HfCrO5 in Pnnm, #58 was studied in r2SCAN+rVV10, where its theoretical density equals 5.92 g/cm3, its energy above the convex hull of competing phases equals 26 meV atom⁻¹ and its energy of cohesion equals 6.13 eV/atom. W3O8 in Cmmm, #65 was studied in r2SCAN+U+rVV10, where its theoretical density equals 7.63 g/cm3 and its Fermi-level density of states equals 0.079 per eV per atom. VMg4O5 in C2/c, #15 was studied in r2SCAN+U, where its theoretical density equals 4.01 g/cm3 and its energy above the convex hull of competing phases equals 3 meV atom⁻¹. RhHfO2(BO3) in Cc was studied in r2SCAN, where its theoretical density equals 7.42 g/cm3, its energy above the convex hull of competing phases equals 68 meV atom⁻¹ and its energy of cohesion equals 6.48 eV/atom.